First-principles data

compound, space group, method, mean electron mass [electron masses]
PbZn3S4, I-42m, r2SCAN, 0.36
MgBe2F6, P-31m, r2SCAN, 0.59